First-principles data

crystal & system & theory & Si-P Wiberg bond order (bond to the leaving group) & intrinsic atomic orbital charge on the central Si [e] & intrinsic atomic orbital charge on the leaving P [e] \\
\hline
second transition state in the aqueous oxidation of the Si-P bond of SiH2(OH)-PH2 (a cluster model of phosphorus-doped silicon) by H2O2 with NH3 & 3 further explicit waters, etchant at 1 mol/L, its parts already together, multistep oxidation; at this point: P-O forms, Si-P breaks, O-O breaks and H transfer & ωB97M-V/SMD//B3LYP-D4 & 0.64 & 1.12 & -0.29 \\